Hf2KGeTe2 (P63/mmc), face: (0 0 1) by r2SCAN+rVV10 => area fraction of {0001} facets in the Wulff shape 34 %
WC-type ZrSe (P-6m2) by r2SCAN => area fraction of {0001} facets in the Wulff shape 6 %
D019 Ir3W, face: (0 0 1) by r2SCAN+rVV10 => area fraction of {0001} facets in the Wulff shape 13 %